Simulation summary

- Ag3Cu4(100) slab [I4/mmm, No. 139], slab thickness = 4.2 Å: HSE06 (remark: doubtful: it includes the strain energy of another functional's geometry) surface energy 1.14 J m⁻²
- TiRh2(001) slab [Pnma, No. 62], slab thickness = 15.6 Å: r²SCAN surface energy 2.32 J m⁻²
- CsHg2GaTe4 [I222], (001) surface, 14.1 Å film: rMS-RPBEl (remark: doubtful: it includes the strain energy of another functional's geometry) surface energy 0.01 J m⁻²
- Y3RhGa3Sn2(10-10) slab [P-62m, No. 189], slab thickness = 18.6 Å: r²SCAN surface energy 0.87 J m⁻²
- HfPtSi2(010) slab [Pmn21, No. 31], slab thickness = 17.1 Å: MACE-MPA-0 (machine-learned potential) surface energy 1.69 J m⁻²
- Ru2RhCo3 [P3m1], (11-20) surface, 3.9 Å film: r²SCAN (remark: doubtful) surface energy 2.67 J m⁻²
- MnFe7 [Cmmm], (100) surface, 6.9 Å film: HSE12s (remark: doubtful: it includes the strain energy of another functional's geometry) surface energy 0.88 J m⁻²
- Mg2Pt(101) slab [I4/mcm, No. 140], slab thickness = 18.9 Å: HSE12s (remark: doubtful: it includes the strain energy of another functional's geometry) surface energy 1.19 J m⁻²
- CoCuInBi [Pmc21], (010) surface, 5.5 Å film: PET-OMat-S (machine-learned potential) surface energy 0.41 J m⁻²
- Mg2Ga2Al3(100) slab [C2/m, No. 12], slab thickness = 4.7 Å: LDA (remark: doubtful: it includes the strain energy of another functional's geometry) surface energy 0.92 J m⁻²
- Mg3PtPd(110) slab [Cmcm, No. 63], slab thickness = 8.8 Å: PET-MAD-S 1.6 (machine-learned potential) surface energy 1.25 J m⁻²
- BaAu3Ge(100) slab [I4mm, No. 107], slab thickness = 11.9 Å: PET-OMAD-S (machine-learned potential) surface energy 0.67 J m⁻²
- YPtP(11-20) slab [P-6m2, No. 187], slab thickness = 10.2 Å: LDA (remark: doubtful: it includes the strain energy of another functional's geometry) surface energy 1.75 J m⁻²
- InSn3(0001) slab [P63/mmc, No. 194], slab thickness = 8.2 Å: optPBE-vdW (remark: doubtful: it includes the strain energy of another functional's geometry) surface energy 0.46 J m⁻²
- Sr2CuGe2 [C2/m], (010) surface, 8.7 Å film: r²SCAN surface energy 0.88 J m⁻²
- Au7CuAl2(100) slab [I4/mmm, No. 139], slab thickness = 4.1 Å: PBEsol surface energy 1.11 J m⁻²
- ordered Ba0.5Ca0.5CuSi(11-20) slab [P-3m1, No. 164], slab thickness = 8.2 Å: r²SCAN surface energy 1.00 J m⁻²
- SrCoNiP2 [I-4m2], (100) surface, 5.7 Å film: HSE06 (remark: doubtful: it includes the strain energy of another functional's geometry) surface energy 1.21 J m⁻²
- TiCoPtGa(100) slab [I-4m2, No. 119], slab thickness = 7.7 Å: HSE06 (remark: doubtful: it includes the strain energy of another functional's geometry) surface energy 2.50 J m⁻²
- CdHfF6(001) slab [Fm-3m, No. 225], slab thickness = 8.4 Å: r²SCAN surface energy 0.32 J m⁻²
- W2Fe3P(10-10) slab [P63/mmc, No. 194], slab thickness = 8.2 Å: PBEsol surface energy 3.43 J m⁻²
- ZnSe [R3m], (11-20) surface, 8.0 Å film: r2SCAN+D4+SOC (remark: doubtful: it includes the strain energy of another functional's geometry) surface energy 0.48 J m⁻²; vs experimental value: ZnSe (F-43m): surface energy = 0.6 J/m² ((110) face, fracture energy, fracture experiments)
- Rh3In4(0001) slab [R-3m, No. 166], slab thickness = 7.2 Å: HSE06 (remark: doubtful: it includes the strain energy of another functional's geometry) surface energy 1.09 J m⁻²
- SrAuZn2Sn(100) slab [I4mm, No. 107], slab thickness = 4.4 Å: r²SCAN surface energy 0.81 J m⁻²